DFT results

## SrMoFeP2 (I-4m2)
r²SCAN results
mean atomic volume: 19 Å3/atom